With PBEsol on HSE06 geometries, we obtain for a complex of Mg substituting for Hf and interstitial Li in monoclinic hafnium oxide in P2$_1$/c (charge 0, spin 1/2, about C1 symmetry, nucleus: Hf with 7 O at 2.08 to 2.25 Å, 2.25 Å from the atom with the most spin) (remark: this charge is never the stable one) a net spin on the atom (in its Voronoi cell) of -0.008 electrons.
With r2SCAN on HSE06 geometries, we obtain for interstitial Mo in 4H-SiC in P63mc (4H polytype, charge +1, spin 1/2, about C3v symmetry, nucleus: Si with 4 C at 1.88 to 1.89 Å, 3.67 Å from the atom with the most spin, mean of 3 alike) a net spin on the atom (in its Voronoi cell) of 0.006 electrons.